First-principles data

Ti6C5S (C2/m), P = 3 GPa | DFT-r2SCAN | volume: 10.8 Å³ per atom
Ca3MgFe2O9 (P-3m1) | TASK | theoretical band gap: 0.69 eV